Computed values

Fe7GaN2 [Fm-3m] was studied in r²SCAN, where its shear modulus equals 70.4 GPa, its Young's modulus equals 189 GPa, its Poisson ratio equals 0.34, its density equals 7.42 g/cm³, its hydrostatic bulk modulus equals 197 GPa and its universal anisotropy index equals 0.67. Within r²SCAN, platinum zinc germanide (Pt12Zn3Ge) [P4/mmm, #123] is found to have a shear modulus of 72.6 GPa, a Young's modulus of 197 GPa, a Poisson ratio of 0.36, a density of 18.2 g/cm³, a hydrostatic bulk modulus of 235 GPa and a universal anisotropy index of 0.48. WTeBr9 [P21/m] was studied in r2SCAN+U+rVV10, where its net magnetic moment equals 0.0 μB per atom. Within r²SCAN, tin-119 Mössbauer spectra of NiRh2Sn6 intermetallic [P21/c, #14] is found to have a mean isomer shift against CaSnO3 or SnO2 of 2.11 mm/s. C4H8F4O2Te [C2/c] was studied in r2SCAN+rVV10, where its electrons per atom (filled shells, Te 5s) equals 1.6, its band centre from the valence band top (filled shells, Te 5s) equals -8.99 eV, its electrons per atom (filled shells, Te 5p) equals 1.5, its band centre from the valence band top (filled shells, Te 5p) equals -5.95 eV, its electrons per atom (filled shells, F 2p) equals 5.6 and its band centre from the valence band top (filled shells, F 2p) equals -4.47 eV. Li2BaGeTeSe3 [Cm, #8] was studied in r2SCAN+rVV10, where its electron mass (at 4° from a) equals 0.33 m_e, its electron mass (along b) equals 0.42 m_e and its electron mass (at 4° from the normal to the ab plane) equals 0.43 m_e. La2Mg6Ga3 intermetallic [P-62m, #189] was studied in r²SCAN, where its reflectance (450 nm) equals 55 %, its reflectance (550 nm) equals 58 %, its reflectance (633 nm) equals 60 % and its reflectance (650 nm) equals 60 %. zinc manganese chromium sulfide (ZnMnCrS4) [Imma, #74] was studied in r²SCAN, where its mean Bader charge (Zn) equals 0.97 e, its mean Bader charge (Mn) equals 1.36 e, its mean Bader charge (Cr) equals 1.43 e and its mean Bader charge (S) equals -0.94 e. LaMoBO6 [P21/c, #14] was studied in r2SCAN shifted to the HSE06 gap, where its refractive index at 589 nm (along b) equals 2.04, its refractive index at 589 nm (along c) equals 2.05 and its refractive index at 589 nm (perpendicular to the bc plane) equals 2.06. indium protactinium niobium oxide (In2PaNbO8) [Cmmm, #65] was studied in r²SCAN, where its mean Bader charge (In) equals 2.03 e, its mean Bader charge (Pa) equals 2.99 e, its mean Bader charge (Nb) equals 2.89 e and its mean Bader charge (O) equals -1.24 e. Within r²SCAN, calcium scandium hafnium arsenide (Ca3Sc2HfAs6) [C2/m, #12] is found to have a states at the Fermi level per eV per atom of its element (Ca 3d) of 0.16, a states at the Fermi level per eV per atom of its element (Sc 3d) of 0.16, a states at the Fermi level per eV per atom of its element (Hf 5d) of 0.16, a states at the Fermi level per eV per atom of its element (As 4s) of 0.004 and a states at the Fermi level per eV per atom of its element (As 4p) of 0.51. La2ScPd4Ga3 [P-4m2] was studied in r²SCAN, where its states at the Fermi level equals 0.65 per eV per atom. Within r²SCAN, YZrIr2Ga4 intermetallic [Amm2, #38] is found to have an interband ε2 (3 eV) of 14 and an interband ε2 (5 eV) of 9.8. Within r2SCAN shifted to the HSE06 gap, spinel MgIn2O4 [Fd-3m, #227] is found to have an onset of direct absorption at 10 per μm of 4.71 eV, a direct absorption at 589 nm of 0.00 per μm and an efficiency of an ideal solar cell 0.5 μm thick by direct absorption of 0.1 %. Within r2SCAN+rVV10, rubidium cerium thorium selenide (Rb3Ce2ThSe6) [C2/m, #12] is found to have a nearest neighbours (Th–Se) of 2.94 Å, a nearest neighbours (Ce–Se) of 3.02 Å and a nearest neighbours (Rb–Se) of 3.41 Å. YBiSiO5 [Pbca, #61] was studied in r2SCAN + spin-orbit coupling, where its r2SCAN gap with the coupling equals 4.04 eV. Within r²SCAN, ErIrGe2 [Immm] is found to have a mean interband ε2 from 800 to 2500 nm of 24. Ba2ZnSe2F2 [P-4m2] was studied in r²SCAN, where its nearest neighbours (Zn–Se) equals 2.53 Å and its nearest neighbours (Ba–F) equals 2.63 Å. C3H7ClFN [P21/c] was studied in r2SCAN+rVV10, where its distance to the next valence band equals 0.00 eV. Tb2Cu2In intermetallic [P4/mbm, #127] was studied in r²SCAN (remark: metallic, and in good metals electrons carry most of the heat), where its bulk over shear modulus equals 2.45, its longitudinal sound speed equals 3.69 km/s, its transverse sound speed equals 1.90 km/s, its mean sound speed equals 2.13 km/s, its Debye temperature equals 229 K and its minimum lattice thermal conductivity equals 0.55 W/(m K). KCeMnWO6 [R3m, #160] was studied in r2SCAN+U, where its largest spin moment within a sphere equals 4.11 μB. Within r2SCAN+U, GaV2O4 [I41/amd] is found to have an interband ε2 (0.5 eV) of 0.22, an interband ε2 (0.75 eV) of 0.10, an interband ε2 (1 eV) of 0.18, an interband ε2 (1.25 eV) of 0.30, an interband ε2 (1.5 eV) of 0.15 and an interband ε2 (2 eV) of 0.03. Within r2SCAN+rVV10, cesium sodium americium iodide (Cs2NaAmI6) [Fm-3m, #225] is found to have a net magnetic moment of 0.6 μB per atom. Within r²SCAN, Ca3Cd2In intermetallic [Cmmm, #65] is found to have a reflectance (450 nm) of 58 %, a reflectance (550 nm) of 54 %, a reflectance (633 nm) of 50 % and a reflectance (650 nm) of 49 %.